MgZn2O3 [P63mc] / PBEsol (remark: without LO-TO splitting) / maximum zone-center phonon frequency (no LO-TO splitting): 619 1/cm
Zn3Ca2SrBa6 [Cmm2] / r2SCAN / average nearest-neighbor distance around Ca (CN = 4): 3.249 Å